Computed values

According to DFT-PBEsol, GaAl2B2N5 (Imm2, No. 44) has a static relative permittivity of 10.3.
According to DFT-PBEsol, MgAl2Se4 (I-42m, No. 121) has a static relative permittivity of 8.3.
At the DFT-r2SCAN level, SrAl2Te2Se2 (Pnc2) shows a static relative permittivity of 10.5.
At the DFT-PBEsol level, In2Al3N5 (R3m, No. 160) (+2% biaxial (0001) strain at constant perpendicular cell length) (remark: doubtful) shows a static relative permittivity of 11.2.
At the DFT-PBEsol level, CaZn5O6 (P31m, No. 157) (remark: doubtful) shows a static relative permittivity of 9.7.
At the DFT-PBEsol level, MgCd2ZnTe4 (Pmm2) (remark: doubtful) shows a static relative permittivity of 10.6.
At the DFT-r2SCAN level, BaSiF6 (barium silicofluoride) (R-3, No. 148) shows a static relative permittivity of 9.2.
At the DFT-r2SCAN level, Mg2AgAlSe4 (I-42m) (+0.8% biaxial strain in the (001) plane) shows a static relative permittivity of 7.5.
According to DFT-PBEsol, MgZnSi2O6 (I222, No. 23) has a static relative permittivity of 5.2.
At the DFT-r2SCAN level, RhAsSe (P2_13, No. 198) ((111) biaxial strain, ε = -1.5%) shows a static relative permittivity of 22.2.
According to DFT-r2SCAN, Mg2BN2Br (C2/c, No. 15) has a static relative permittivity of 9.0.
At the DFT (LDA) level, Ba2CdH6 (Fm-3m, No. 225) shows a static relative permittivity of 19.8.
At the DFT-r2SCAN level, Rb3LuBr6 (R-3, No. 148) shows a static relative permittivity of 5.8.
At the DFT-PBEsol level, GaO (gallium monoxide) (Imm2, No. 44) (uniaxial [010] strain of +1%) shows a static relative permittivity of 8.4.
According to DFT (LDA), CsScTe2 (P6_3/mmc, No. 194) (remark: doubtful) has a static relative permittivity of 16.4.
At the DFT-PBEsol level, MgCdGa4O8 (F-43m, No. 216) shows a static relative permittivity of 10.9.
At the r²SCAN+D3(BJ)-ATM level, AlP (P42/mnm) (-1.5% biaxial strain in the (100) plane) shows a static relative permittivity of 9.3. As measured, unstrained AlP (zincblende, F-43m) has a static permittivity of 9.8 (298 K).
At the DFT-PBEsol level, scheelite-type strontium molybdate ((001) biaxial strain, ε = -0.75%) shows a static relative permittivity of 9.9. Experimentally, unstrained SrMoO4 (I41/a) has a static permittivity of 9.49 (ceramic, microwave frequency).
At the DFT-PBEsol level, YSeF (yttrium fluoroselenide) (P-6m2, No. 187) shows a static relative permittivity of 17.0.
According to SG4, SrCaB4C4 (I422, No. 97) (remark: doubtful) has a static relative permittivity of 21.9.
According to DFT-r2SCAN, InGaY4N6 (Cm, No. 8) has a static relative permittivity of 22.2.
According to DFT-r2SCAN, Rb4KH5 (R-3m) (-2% biaxial strain in the (0001) plane) has a static relative permittivity of 7.2.
According to r²SCAN+D3(BJ)-ATM, LaZrBiO6 (P312, No. 149) has a static relative permittivity of 19.8.
According to DFT-PBEsol, columbite titania (shear strain of +5.4% between the [001] and [100] directions) has a static relative permittivity of 74.8. In experiments on unstrained TiO2 (phase not stated), the static permittivity is 96 (ceramic, at 6 GHz, ±5%).